Relaxed structures from a DFT study of an O vacancy near the interface of amorphous La2O3 on amorphous SiO2

They can include metastable forms and reference structures, such as a clean host or a free molecule. Learned potentials proposed many of the starting structures, and made any amorphous part.

A reaction's end (H2La36O124Si35), relaxed in r2SCAN:
197
Lattice="11 0 0 0 11 0 0 0 26.0342" pbc="T T T"
Si 1.348 3.934 0.043
La 4.876 10.446 0.082
O 5.687 8.093 0.245
O 0.916 8.23 0.35
La 1.315 0.904 0.463
O 7.385 10.833 0.612
O 9.962 0.408 0.822
La 8.693 3.013 0.759
O 0.091 3.297 0.843
O 2.702 3.386 0.828
La 10.291 6.48 0.906
O 2.988 10.477 1.094
La 2.786 7.027 1.377
O 6.086 3.271 1.532
O 8.762 4.988 2.18
O 5.356 10.542 2.45
La 7.232 8.976 2.472
O 0.878 6.1 2.587
O 9.506 8.293 2.571
O 8.594 2.051 2.829
La 6.45 5.31 2.804
O 1.279 0.962 2.927
O 4.09 5.728 2.907
La 10.043 0.044 3.282
La 2.712 3.813 3.323
La 6.345 1.523 3.421
O 2.702 8.288 3.387
La 3.103 10.618 3.488
O 6.389 7.477 4.032
O 4.06 2.189 4.076
La 9.626 3.907 4.208
La 0.2 7.574 4.218
O 7.905 10.267 4.352
O 6.963 4.035 4.559
O 0.988 3.646 4.874
O 0.35 9.857 4.896
O 10.091 1.652 5.034
La 4.01 7.142 4.953
O 3.583 4.908 5.587
O 10.005 5.787 5.627
O 6.301 1.403 5.759
La 1.216 1.487 5.789
O 3.009 10.685 5.984
O 1.813 7.341 6.087
La 7.42 8.522 6.074
La 5.33 3.465 6.196
La 8.449 0.994 6.475
La 1.443 5.102 6.763
O 5.263 8.166 6.848
La 1.319 9.418 7.069
O 8.734 3.086 7.584
O 7.381 10.281 7.643
O 10.602 0.164 7.72
O 1.505 2.761 7.724
La 4.867 10.546 7.683
La 8.81 5.591 7.776
O 8.889 7.914 7.791
O 6.275 4.939 8.059
O 5.024 2.006 8.302
O 10.922 5.211 8.606
O 2.811 9.919 8.664
O 2.916 5.379 8.841
La 4.851 6.781 9.036
La 10.57 2.778 9.19
La 9.318 9.798 9.165
La 7.018 2.952 9.282
La 3.171 2.927 9.389
O 5.202 9.108 9.792
O 8.867 1.329 10.042
O 8.581 4.517 10.139
La 1.191 6.06 10.44
O 0.163 8.55 10.504
O 1.153 3.651 10.738
O 2.64 1.204 10.928
La 2.86 9.791 10.887
O 6.156 6.549 11.112
O 3.22 7.26 11.113
O 8.521 9.786 11.418
O 4.19 3.798 11.526
O 6.542 2.399 11.595
La 6.386 8.83 11.684
La 8.056 5.328 12.142
La 8.522 1.105 12.242
Si 5.396 3.167 12.431
O 4.848 10.527 12.409
La 1.999 2.566 12.587
O 10.688 6.23 12.642
La 10.314 8.724 12.65
La 4.274 6.088 12.784
O 0.035 1.381 12.995
O 1.591 9.656 13.081
O 8.91 3.331 13.198
O 6.012 4.428 13.226
O 1.989 5.045 13.18
O 4.617 2.07 13.397
O 8.216 7.58 13.379
Si 4.76 0.46 13.697
Si 0.613 5.599 13.819
O 5.709 7.686 13.892
O 9.52 10.638 14.037
Si 10.624 0.733 14.438
O 3.37 0.179 14.49
Si 2.09 10.167 14.515
O 6.143 0.3 14.575
Si 7.155 7.716 14.61
Si 9.505 3.457 14.684
O 10.814 4.446 14.655
O 1.004 6.804 14.897
O 0.905 0.062 15.216
O 9.982 2.009 15.273
O 3.599 6.342 15.44
O 2.565 8.867 15.378
O 7.358 9.109 15.434
O 8.314 4.073 15.611
O 7.447 6.553 15.711
Si 2.277 7.329 15.741
Si 6.728 10.512 15.883
O 5.722 4.741 16.326
Si 7.343 5.101 16.401
O 7.843 0.397 16.652
Si 4.292 5.415 16.65
O 5.47 10.29 16.881
O 3.11 4.352 16.985
O 2.092 7.288 17.353
O 0.785 3.156 17.745
O 7.91 5.143 17.934
O 4.502 6.431 17.899
Si 8.312 1.172 17.987
O 9.93 1.307 18.117
O 7.674 2.649 18.105
Si 2.282 3.603 18.163
Si 3.331 7.448 18.402
Si 5.143 9.931 18.414
O 3.194 2.314 18.498
O 3.877 8.946 18.46
Si 10.58 2.676 18.758
Si 8.496 3.899 18.853
O 6.458 9.216 19.084
O 4.735 0.273 19.224
O 7.811 0.403 19.316
H 9.535 6.638 19.379
O 2.03 4.562 19.452
O 9.948 5.788 19.565
Si 3.635 1.343 19.705
O 2.854 7.009 19.856
Si 7.543 9.996 20.012
O 0.292 2.308 20.21
O 2.32 0.577 20.255
O 8.981 9.262 20.258
O 7.907 3.97 20.376
H 10.316 5.866 20.453
Si 2.512 5.609 20.572
O 4.275 2.291 20.855
Si 1.016 1.119 21.066
O 3.837 4.961 21.216
O 0.269 8.308 21.222
O 10.939 10.925 21.183
Si 10.191 9.514 21.344
O 6.786 10.245 21.412
O 1.402 6.019 21.707
Si 4.411 3.58 21.811
Si 7.546 3.77 21.922
O 5.946 3.828 22.175
O 2.807 8.158 22.245
Si 1.281 7.567 22.259
O 1.605 1.635 22.492
O 8.054 2.322 22.483
O 8.179 4.968 22.793
O 9.491 9.488 22.787
Si 6.254 10.15 22.901
O 4.701 9.743 23.086
O 3.599 3.295 23.189
Si 3.826 8.42 23.456
O 6.336 0.596 23.623
Si 2.465 2.22 23.746
O 7.112 9.068 23.74
O 4.858 7.235 23.797
O 0.772 7.816 23.768
Si 7.552 1.669 23.887
O 8.926 7.153 23.936
Si 8.692 8.73 23.943
Si 8.282 5.683 24.24
O 8.771 0.853 24.597
O 1.392 3.067 24.639
O 0.915 10.377 24.746
O 3.323 1.325 24.784
O 3.003 8.71 24.835
O 6.996 2.77 24.894
O 6.817 5.95 24.925
Si 1.297 8.867 24.965
O 9.188 4.95 25.309
Si 5.489 6.836 25.27
O 9.123 9.293 25.396
La 4.852 3.5 25.709
O 1.343 5.513 25.92
Si 8.814 10.829 25.902
O 4.505 5.778 25.985

A reaction's end (H2La36O124Si35), relaxed in r2SCAN:
197
Lattice="11 0 0 0 11 0 0 0 26.0342" pbc="T T T"
O 4.564 5.747 0.022
La 4.908 10.422 0.04
Si 1.312 3.82 0.112
O 0.954 8.133 0.251
O 5.694 8.086 0.259
La 1.323 0.758 0.459
O 7.409 10.732 0.536
O 9.953 0.386 0.778
La 8.694 2.951 0.761
O 2.702 3.266 0.827
La 10.324 6.403 0.855
O 0.081 3.288 1.018
O 3.01 10.34 1.067
La 2.803 7.052 1.377
O 6.035 3.272 1.552
O 8.757 4.981 2.143
O 5.38 10.586 2.409
La 7.239 8.988 2.472
O 0.88 6.117 2.555
O 9.518 8.339 2.571
O 8.57 2.021 2.833
La 6.442 5.324 2.757
O 1.274 0.844 2.9
O 4.084 5.743 2.923
La 10.028 0.023 3.279
La 2.727 3.827 3.3
La 6.316 1.56 3.437
O 2.693 8.286 3.395
La 3.144 10.605 3.471
O 6.378 7.496 4.035
O 3.991 2.157 4.092
La 9.651 3.911 4.16
La 0.186 7.581 4.203
O 7.883 10.281 4.37
O 6.93 4.04 4.521
O 0.999 3.66 4.837
O 0.271 9.839 4.946
O 10.112 1.667 5.018
La 4.007 7.154 4.966
O 3.578 4.924 5.598
O 10.005 5.778 5.607
O 6.283 1.434 5.78
La 1.246 1.505 5.756
O 2.989 10.674 5.967
O 1.799 7.36 6.092
La 7.406 8.554 6.082
La 5.338 3.513 6.211
La 8.45 1.016 6.453
La 1.432 5.121 6.749
O 5.248 8.2 6.874
La 1.289 9.434 7.075
O 8.721 3.108 7.585
O 7.371 10.321 7.649
O 1.516 2.783 7.698
La 4.848 10.591 7.683
O 10.576 0.216 7.755
La 8.807 5.62 7.764
O 8.889 7.946 7.791
O 6.265 4.984 8.058
O 5.008 2.05 8.312
O 10.91 5.232 8.594
O 2.782 9.986 8.67
O 2.899 5.433 8.85
La 4.832 6.844 9.052
La 10.575 2.779 9.154
La 9.29 9.843 9.181
La 7.014 2.991 9.284
La 3.16 2.979 9.389
O 5.169 9.19 9.819
O 8.865 1.394 10.063
O 8.545 4.578 10.151
La 1.159 6.099 10.439
O 0.113 8.606 10.528
O 1.125 3.699 10.73
O 2.611 1.265 10.937
La 2.841 9.864 10.893
O 6.134 6.65 11.133
O 3.189 7.316 11.12
O 8.492 9.871 11.445
O 4.148 3.863 11.528
O 6.492 2.427 11.586
La 6.357 8.925 11.718
La 8.042 5.426 12.14
La 8.506 1.206 12.26
Si 5.367 3.23 12.416
O 4.825 10.605 12.474
La 1.974 2.644 12.59
O 10.611 6.301 12.646
La 10.276 8.811 12.675
La 4.252 6.161 12.783
O 10.989 1.52 13.053
O 1.546 9.77 13.083
O 6.005 4.507 13.165
O 1.914 5.135 13.179
O 8.803 3.432 13.305
O 4.586 2.162 13.415
O 8.177 7.691 13.433
Si 4.718 0.556 13.749
Si 0.543 5.69 13.827
O 5.667 7.774 13.943
O 9.466 10.766 14.065
O 3.309 0.289 14.517
Si 10.578 0.849 14.485
Si 2.039 10.264 14.525
O 6.066 0.421 14.677
O 10.752 4.559 14.703
Si 7.114 7.835 14.661
Si 9.445 3.567 14.769
O 0.91 6.921 14.895
O 0.849 0.136 15.242
O 9.959 2.125 15.348
O 3.451 6.352 15.38
O 2.524 8.947 15.365
O 7.326 9.241 15.478
Si 2.206 7.415 15.728
O 8.307 4.2 15.767
O 7.4 6.671 15.774
O 5.619 4.797 15.997
Si 6.692 10.636 15.965
Si 7.176 5.192 16.364
Si 4.225 5.407 16.509
O 7.769 0.586 16.73
O 3.21 4.207 16.904
O 5.457 10.347 16.982
O 2.099 7.373 17.348
O 1.462 2.364 17.717
O 4.491 6.394 17.763
O 10.068 1.142 18.015
O 7.267 5.163 17.991
Si 8.444 1.222 18.062
Si 2.64 3.373 18.168
O 8.024 2.754 18.346
H 10.457 3.604 18.295
Si 3.371 7.404 18.376
Si 0.06 2.312 18.549
Si 5.246 9.876 18.506
O 3.997 8.863 18.575
O 3.821 2.465 18.789
Si 7.907 4.18 19.114
O 6.621 9.179 19.052
H 9.873 5.298 19.168
O 2.009 4.404 19.281
O 4.925 0.16 19.442
O 7.952 0.405 19.358
O 9.232 4.873 19.739
O 2.89 6.821 19.777
Si 3.913 1.306 19.925
Si 7.697 9.958 19.993
O 0.367 2.103 20.145
O 2.49 0.608 20.243
O 9.124 9.21 20.183
O 7.056 3.939 20.484
Si 2.515 5.412 20.457
Si 1.129 0.989 21.054
O 3.838 4.708 21.06
O 0.377 8.129 21.137
O 0.145 10.724 21.141
O 4.439 2.073 21.258
Si 10.326 9.351 21.282
O 6.955 10.179 21.406
O 1.466 5.822 21.635
Si 4.304 3.502 22.011
Si 7.227 3.779 22.086
Si 1.364 7.372 22.183
O 2.909 7.925 22.185
O 1.575 1.529 22.51
O 7.843 2.327 22.502
O 5.713 3.86 22.706
O 9.605 9.325 22.718
O 8.04 4.965 22.799
O 4.789 9.56 22.94
Si 6.336 10.01 22.854
O 3.279 3.399 23.257
Si 3.906 8.27 23.392
O 6.332 0.43 23.637
O 0.855 7.688 23.683
O 7.206 8.93 23.684
Si 2.345 2.152 23.799
O 4.94 7.112 23.821
Si 7.497 1.559 23.901
Si 8.792 8.629 23.901
O 9.037 7.051 23.986
Si 8.312 5.617 24.259
O 8.785 0.771 24.51
O 3.063 8.635 24.742
O 0.966 10.278 24.679
O 3.327 1.294 24.755
O 1.219 2.845 24.763
Si 1.356 8.764 24.866
O 6.946 2.575 24.996
O 6.916 5.944 25.062
O 9.233 4.797 25.25
Si 5.545 6.795 25.321
O 9.207 9.244 25.336
La 4.832 3.468 25.689
Si 8.84 10.765 25.837
O 1.362 5.39 25.916

A reaction's end (H2La36O124Si35), relaxed in r2SCAN:
197
Lattice="11 0 0 0 11 0 0 0 26.0342" pbc="T T T"
O 4.581 5.74 0.025
La 4.911 10.412 0.049
Si 1.323 3.818 0.116
O 5.713 8.076 0.249
O 0.964 8.128 0.257
La 1.327 0.756 0.462
O 7.414 10.725 0.545
O 9.96 0.37 0.783
La 8.699 2.949 0.767
O 2.709 3.265 0.836
La 10.329 6.404 0.868
O 0.088 3.277 1.011
O 3.012 10.339 1.073
La 2.81 7.037 1.382
O 6.057 3.262 1.555
O 8.761 4.974 2.15
O 5.382 10.574 2.416
La 7.244 8.976 2.476
O 0.887 6.108 2.562
O 9.521 8.321 2.568
O 8.579 2.015 2.834
La 6.446 5.314 2.769
O 1.28 0.847 2.904
O 4.087 5.728 2.927
La 10.034 0.021 3.284
La 2.72 3.815 3.313
La 6.325 1.544 3.443
O 2.701 8.278 3.397
La 3.141 10.6 3.479
O 6.38 7.487 4.042
O 4.012 2.163 4.094
La 9.646 3.904 4.175
La 0.189 7.574 4.208
O 7.887 10.276 4.367
O 6.943 4.029 4.531
O 0.995 3.649 4.853
O 0.28 9.832 4.942
O 10.106 1.659 5.024
La 4.008 7.144 4.971
O 3.573 4.916 5.603
O 10.009 5.778 5.612
O 6.281 1.421 5.788
La 1.232 1.498 5.785
O 2.984 10.678 5.972
O 1.802 7.355 6.093
La 7.399 8.559 6.09
La 5.333 3.501 6.208
La 8.451 1.015 6.469
La 1.427 5.12 6.759
O 5.24 8.201 6.878
La 1.288 9.425 7.08
O 8.719 3.113 7.582
O 10.574 0.199 7.743
O 1.498 2.788 7.719
O 7.365 10.321 7.659
La 4.842 10.595 7.689
La 8.8 5.623 7.763
O 8.884 7.947 7.792
O 6.261 4.985 8.06
O 4.995 2.054 8.31
O 10.903 5.247 8.602
O 2.772 9.995 8.676
O 2.893 5.442 8.855
La 4.827 6.847 9.057
La 10.56 2.807 9.181
La 9.289 9.841 9.188
La 7.005 2.994 9.28
La 3.152 2.986 9.398
O 5.159 9.198 9.822
O 8.856 1.395 10.06
O 8.55 4.567 10.148
La 1.153 6.115 10.449
O 0.104 8.611 10.534
O 1.119 3.715 10.741
O 2.603 1.277 10.947
La 2.835 9.877 10.899
O 6.132 6.658 11.128
O 3.185 7.326 11.131
O 8.485 9.875 11.45
O 4.133 3.874 11.535
O 6.475 2.43 11.577
La 6.348 8.931 11.721
La 8.038 5.434 12.135
La 8.492 1.213 12.259
Si 5.359 3.239 12.413
O 4.823 10.618 12.478
La 1.966 2.657 12.603
O 10.598 6.311 12.641
La 10.265 8.82 12.685
La 4.242 6.168 12.794
O 10.971 1.544 13.052
O 1.531 9.795 13.081
O 6.005 4.517 13.152
O 1.897 5.146 13.192
O 8.785 3.439 13.301
O 4.583 2.175 13.419
O 8.166 7.692 13.436
Si 4.714 0.569 13.753
Si 0.522 5.704 13.832
O 5.654 7.786 13.941
O 9.457 10.782 14.064
O 3.302 0.304 14.517
Si 10.564 0.871 14.484
Si 2.026 10.287 14.524
O 6.06 0.435 14.684
O 10.722 4.578 14.703
Si 7.101 7.842 14.663
Si 9.418 3.582 14.768
O 0.88 6.945 14.892
O 0.84 0.167 15.238
O 9.938 2.142 15.35
O 3.413 6.371 15.375
O 2.498 8.968 15.365
O 7.321 9.251 15.47
Si 2.175 7.438 15.731
O 8.266 4.208 15.754
O 7.371 6.682 15.78
O 5.574 4.819 15.947
Si 6.692 10.645 15.966
Si 7.13 5.196 16.348
Si 4.192 5.421 16.495
O 7.774 0.591 16.73
O 3.185 4.216 16.899
O 5.46 10.351 16.985
O 2.083 7.401 17.351
O 1.469 2.351 17.733
O 4.468 6.402 17.751
O 10.081 1.127 18.02
O 7.161 5.128 17.973
Si 8.458 1.226 18.057
Si 2.642 3.372 18.167
O 8.065 2.767 18.332
H 10.468 3.603 18.369
Si 3.357 7.416 18.373
Si 5.251 9.88 18.51
Si 0.065 2.302 18.564
O 4.001 8.867 18.581
O 3.838 2.471 18.772
Si 7.916 4.207 19.067
O 6.628 9.188 19.058
O 2.022 4.389 19.298
O 4.934 0.166 19.444
O 7.949 0.423 19.357
O 9.235 5.074 19.432
O 2.881 6.827 19.773
Si 3.927 1.319 19.915
Si 7.701 9.975 19.995
O 2.504 0.624 20.241
O 0.363 2.095 20.169
H 9.798 4.832 20.169
O 9.132 9.236 20.188
O 7.144 3.933 20.482
Si 2.518 5.418 20.456
Si 1.148 0.985 21.065
O 3.845 4.733 21.076
O 0.369 8.121 21.147
O 4.455 2.095 21.244
O 0.177 10.714 21.159
Si 10.332 9.355 21.288
O 6.96 10.195 21.409
O 1.455 5.817 21.631
Si 4.322 3.517 22.008
Si 7.254 3.761 22.084
Si 1.362 7.369 22.187
O 2.907 7.916 22.186
O 1.601 1.53 22.518
O 7.849 2.303 22.503
O 5.739 3.877 22.684
O 9.61 9.333 22.724
O 8.099 4.934 22.791
O 4.791 9.551 22.931
Si 6.337 10.006 22.853
O 3.312 3.397 23.265
Si 3.907 8.264 23.39
O 6.331 0.419 23.652
O 0.86 7.68 23.69
O 7.207 8.92 23.675
Si 2.37 2.153 23.805
O 4.937 7.103 23.818
Si 7.5 1.545 23.908
Si 8.794 8.625 23.898
O 9.043 7.046 23.963
Si 8.33 5.611 24.253
O 8.789 0.759 24.518
O 3.068 8.634 24.742
O 0.969 10.273 24.684
O 3.344 1.292 24.766
O 1.24 2.851 24.761
Si 1.361 8.759 24.872
O 6.954 2.575 24.992
O 6.919 5.93 25.027
O 9.245 4.804 25.258
Si 5.555 6.785 25.312
O 9.203 9.229 25.339
La 4.842 3.458 25.706
Si 8.844 10.752 25.845
O 1.371 5.388 25.923

A reaction's end (H2La36O124Si35), relaxed in r2SCAN:
197
Lattice="11 0 0 0 11 0 0 0 26.0342" pbc="T T T"
O 4.586 5.743 0.031
La 4.914 10.426 0.046
Si 1.298 3.823 0.122
O 0.964 8.137 0.246
O 5.683 8.096 0.272
La 1.323 0.757 0.458
O 7.412 10.723 0.533
O 9.952 0.391 0.77
La 8.693 2.961 0.758
O 2.688 3.253 0.825
La 10.325 6.413 0.86
O 0.07 3.31 1.042
O 3.013 10.347 1.066
La 2.806 7.056 1.382
O 6.014 3.272 1.554
O 8.749 4.989 2.135
O 5.382 10.591 2.408
La 7.239 8.99 2.478
O 0.874 6.128 2.556
O 9.52 8.343 2.567
O 8.567 2.026 2.824
La 6.434 5.328 2.75
O 1.27 0.841 2.9
O 4.077 5.746 2.924
La 10.025 0.028 3.277
La 2.729 3.824 3.302
La 6.314 1.569 3.438
O 2.696 8.29 3.396
La 3.147 10.611 3.473
O 6.375 7.496 4.035
O 3.98 2.144 4.088
La 9.656 3.917 4.152
La 0.184 7.586 4.209
O 7.885 10.281 4.372
O 6.921 4.042 4.513
O 1 3.663 4.833
O 10.107 1.674 5.013
La 4.006 7.155 4.97
O 0.264 9.844 4.95
O 3.581 4.923 5.596
O 10.003 5.778 5.605
O 6.287 1.444 5.778
La 1.245 1.503 5.751
O 2.985 10.673 5.973
O 1.798 7.36 6.092
La 7.409 8.55 6.086
La 5.346 3.521 6.22
La 8.45 1.017 6.454
La 1.435 5.119 6.749
O 5.251 8.199 6.877
La 1.287 9.432 7.082
O 8.721 3.106 7.593
O 7.373 10.319 7.646
O 1.524 2.78 7.692
La 4.851 10.585 7.691
O 10.58 0.228 7.761
La 8.811 5.619 7.772
O 8.897 7.946 7.791
O 6.269 4.985 8.059
O 5.017 2.047 8.316
O 10.914 5.224 8.594
O 2.791 9.957 8.672
O 2.902 5.428 8.848
La 10.581 2.763 9.147
La 4.834 6.845 9.061
La 9.291 9.843 9.185
La 7.019 2.992 9.295
La 3.166 2.974 9.387
O 5.181 9.187 9.826
O 8.869 1.391 10.066
O 8.541 4.584 10.161
La 1.164 6.089 10.44
O 0.118 8.61 10.525
O 1.128 3.689 10.726
O 2.614 1.256 10.93
La 2.838 9.854 10.897
O 6.135 6.645 11.144
O 3.194 7.309 11.117
O 8.492 9.865 11.445
O 4.156 3.853 11.524
O 6.498 2.416 11.596
La 6.36 8.919 11.733
La 8.046 5.418 12.158
La 8.515 1.205 12.265
Si 5.369 3.219 12.421
O 4.815 10.589 12.484
La 1.975 2.635 12.586
O 10.617 6.296 12.646
La 10.279 8.805 12.674
La 4.259 6.153 12.785
O 0.004 1.487 13.046
O 1.552 9.747 13.088
O 6.002 4.494 13.175
O 1.923 5.129 13.168
O 8.818 3.426 13.313
O 4.581 2.151 13.414
O 8.185 7.691 13.446
Si 4.709 0.547 13.754
Si 0.553 5.682 13.823
O 5.678 7.751 13.959
O 9.463 10.754 14.064
O 3.297 0.288 14.52
Si 10.583 0.829 14.482
Si 2.041 10.246 14.529
O 6.052 0.41 14.687
O 10.77 4.548 14.697
Si 7.125 7.827 14.679
Si 9.46 3.561 14.781
O 0.928 6.911 14.89
O 0.842 0.104 15.248
O 9.976 2.111 15.336
O 3.47 6.338 15.386
O 2.544 8.933 15.367
O 7.314 9.237 15.494
Si 2.222 7.401 15.726
O 8.317 4.188 15.771
O 7.433 6.672 15.794
O 5.658 4.801 16.035
Si 6.688 10.636 15.975
Si 7.219 5.195 16.399
Si 4.257 5.409 16.521
O 7.776 0.593 16.712
O 3.246 4.201 16.914
O 5.469 10.37 17.018
O 2.104 7.357 17.346
O 1.514 2.339 17.749
O 4.504 6.406 17.771
O 10.041 1.254 17.988
O 7.33 5.18 18.026
Si 8.418 1.234 18.056
O 10.431 3.815 18.125
Si 2.686 3.365 18.176
O 7.879 2.712 18.398
H 10.909 4.585 18.44
Si 3.374 7.41 18.373
Si 0.075 2.372 18.511
Si 5.237 9.881 18.533
O 3.981 8.876 18.569
O 3.871 2.478 18.814
O 6.597 9.16 19.088
Si 7.884 4.147 19.159
O 7.998 0.348 19.329
O 2.034 4.41 19.277
O 4.909 0.15 19.489
H 9.095 4.697 19.758
O 2.897 6.831 19.777
Si 3.909 1.317 19.952
Si 7.703 9.931 19.999
O 0.332 2.168 20.12
O 2.459 0.662 20.235
O 9.118 9.162 20.201
O 6.963 3.965 20.517
Si 2.526 5.425 20.459
Si 1.086 1.039 21.028
O 3.841 4.723 21.075
O 0.41 8.172 21.139
O 0.102 10.769 21.088
O 4.415 2.079 21.297
Si 10.332 9.37 21.277
O 6.982 10.21 21.413
O 1.453 5.834 21.617
Si 4.273 3.514 22.038
Si 7.171 3.788 22.112
Si 1.375 7.383 22.18
O 2.928 7.905 22.187
O 1.514 1.565 22.497
O 7.807 2.34 22.512
O 9.632 9.351 22.723
O 5.67 3.861 22.769
O 8.008 4.976 22.802
O 4.803 9.547 22.916
Si 6.345 10.013 22.851
O 3.216 3.43 23.256
Si 3.921 8.266 23.392
O 6.319 0.425 23.649
O 0.867 7.69 23.681
O 7.221 8.932 23.673
Si 2.296 2.169 23.791
O 4.953 7.111 23.832
Si 7.482 1.558 23.909
O 9.056 7.057 23.947
Si 8.809 8.637 23.89
Si 8.321 5.635 24.254
O 8.777 0.77 24.505
O 3.292 1.307 24.728
O 3.073 8.645 24.735
O 0.97 10.281 24.673
O 1.177 2.848 24.774
Si 1.366 8.769 24.862
O 6.934 2.567 25.012
O 6.949 5.988 25.084
O 9.244 4.804 25.233
Si 5.556 6.802 25.334
O 9.214 9.241 25.333
La 4.812 3.461 25.689
Si 8.841 10.763 25.833
O 1.369 5.392 25.923

A reaction's end (H2La36O124Si35), relaxed in r2SCAN:
197
Lattice="11 0 0 0 11 0 0 0 26.0342" pbc="T T T"
Si 1.345 3.932 0.052
La 4.873 10.442 0.093
O 5.683 8.088 0.256
O 0.914 8.228 0.36
La 1.311 0.902 0.473
O 7.383 10.829 0.623
O 9.959 0.404 0.832
La 8.691 3.01 0.769
O 2.699 3.384 0.838
O 0.088 3.294 0.852
La 10.287 6.478 0.916
O 2.985 10.477 1.104
La 2.783 7.022 1.386
O 6.082 3.266 1.542
O 8.759 4.985 2.189
La 7.229 8.972 2.482
O 5.353 10.537 2.461
O 0.875 6.096 2.597
O 9.503 8.289 2.58
O 8.591 2.048 2.839
La 6.447 5.305 2.813
O 1.277 0.961 2.937
O 4.087 5.723 2.917
La 10.041 0.041 3.292
La 2.708 3.808 3.333
La 6.341 1.519 3.43
O 2.7 8.284 3.396
La 3.099 10.614 3.498
O 6.386 7.473 4.041
O 4.057 2.186 4.087
La 9.622 3.903 4.218
La 0.197 7.571 4.227
O 7.903 10.263 4.362
O 6.96 4.031 4.569
O 0.984 3.643 4.884
O 0.35 9.854 4.904
O 10.087 1.648 5.044
La 4.007 7.138 4.962
O 3.58 4.904 5.597
O 10.002 5.784 5.637
O 6.297 1.398 5.769
La 1.212 1.484 5.8
O 3.006 10.683 5.995
O 1.81 7.337 6.096
La 7.416 8.52 6.084
La 5.325 3.46 6.205
La 8.445 0.991 6.486
La 1.439 5.099 6.773
O 5.26 8.163 6.858
La 1.316 9.414 7.078
O 8.73 3.084 7.593
O 10.599 0.159 7.727
O 1.501 2.759 7.735
O 7.377 10.277 7.653
La 4.863 10.543 7.693
La 8.806 5.589 7.785
O 8.886 7.911 7.8
O 6.272 4.936 8.069
O 5.02 2.003 8.311
O 10.918 5.209 8.616
O 2.807 9.913 8.674
O 2.913 5.378 8.85
La 4.847 6.779 9.046
La 10.566 2.777 9.201
La 9.314 9.794 9.175
La 7.013 2.95 9.291
La 3.167 2.926 9.399
O 5.199 9.106 9.802
O 8.864 1.326 10.05
O 8.578 4.514 10.148
La 1.187 6.059 10.449
O 0.158 8.547 10.513
O 1.15 3.649 10.748
O 2.637 1.202 10.937
La 2.856 9.789 10.896
O 6.153 6.546 11.121
O 3.216 7.258 11.124
O 8.517 9.784 11.427
O 4.186 3.795 11.537
O 6.539 2.398 11.604
La 6.383 8.827 11.694
La 8.053 5.325 12.151
La 8.518 1.103 12.25
Si 5.393 3.164 12.44
O 4.844 10.524 12.419
La 1.996 2.563 12.597
O 10.684 6.228 12.651
La 10.31 8.721 12.66
La 4.27 6.085 12.794
O 0.031 1.379 13.005
O 1.586 9.654 13.089
O 8.906 3.328 13.208
O 6.008 4.426 13.236
O 1.984 5.042 13.191
O 4.614 2.067 13.406
O 8.212 7.577 13.389
Si 4.755 0.458 13.707
Si 0.608 5.597 13.829
O 5.705 7.683 13.902
O 9.514 10.637 14.045
Si 10.62 0.731 14.447
O 3.364 0.178 14.499
Si 2.085 10.165 14.524
O 6.136 0.295 14.587
Si 7.152 7.712 14.62
Si 9.5 3.455 14.695
O 10.808 4.446 14.666
O 0.999 6.803 14.906
O 0.9 0.058 15.226
O 9.978 2.008 15.283
O 3.594 6.34 15.45
O 2.562 8.865 15.386
O 7.355 9.106 15.444
O 8.308 4.069 15.622
O 7.445 6.55 15.721
Si 2.273 7.328 15.751
Si 6.724 10.508 15.894
O 5.717 4.74 16.337
Si 7.338 5.099 16.411
O 7.838 0.395 16.66
Si 4.287 5.415 16.661
O 5.467 10.284 16.894
O 3.106 4.352 16.998
O 2.088 7.289 17.362
O 0.781 3.156 17.755
O 7.905 5.14 17.945
O 4.497 6.432 17.909
Si 8.309 1.169 17.995
O 9.927 1.304 18.125
O 7.67 2.646 18.115
Si 2.278 3.6 18.174
Si 3.326 7.447 18.413
Si 5.138 9.928 18.427
O 3.189 2.31 18.504
O 3.872 8.945 18.475
Si 10.576 2.673 18.768
Si 8.492 3.895 18.864
O 6.452 9.212 19.101
O 4.733 0.272 19.235
O 7.809 0.398 19.323
H 9.523 6.631 19.389
O 2.028 4.555 19.466
O 9.943 5.784 19.575
Si 3.631 1.342 19.714
O 2.845 7.005 19.865
Si 7.54 9.993 20.024
O 0.287 2.304 20.219
O 2.317 0.575 20.265
O 8.977 9.258 20.27
O 7.904 3.966 20.387
H 10.305 5.863 20.465
Si 2.507 5.606 20.584
O 4.269 2.293 20.861
Si 1.012 1.117 21.076
O 3.835 4.963 21.228
O 0.266 8.305 21.233
O 10.935 10.922 21.193
Si 10.188 9.511 21.355
O 6.787 10.25 21.425
O 1.399 6.016 21.719
Si 4.408 3.579 21.82
Si 7.543 3.765 21.933
O 5.943 3.826 22.185
Si 1.278 7.564 22.27
O 2.804 8.154 22.255
O 1.6 1.633 22.501
O 8.049 2.316 22.493
O 8.178 4.963 22.803
O 9.489 9.485 22.798
Si 6.252 10.146 22.913
O 4.699 9.739 23.094
O 3.595 3.292 23.198
Si 3.823 8.417 23.465
O 6.332 0.59 23.639
O 7.109 9.062 23.748
Si 2.461 2.218 23.755
O 4.854 7.231 23.808
O 0.769 7.813 23.779
Si 7.549 1.664 23.899
O 8.925 7.148 23.945
Si 8.689 8.726 23.953
Si 8.279 5.679 24.25
O 8.768 0.85 24.608
O 1.388 3.065 24.648
O 3.319 1.324 24.794
O 3 8.708 24.845
O 0.911 10.375 24.756
O 6.994 2.768 24.904
O 6.815 5.948 24.934
Si 1.294 8.864 24.976
O 9.186 4.947 25.32
Si 5.486 6.832 25.279
O 9.119 9.288 25.406
La 4.848 3.495 25.718
O 1.339 5.511 25.929
Si 8.811 10.825 25.913
O 4.503 5.774 25.994
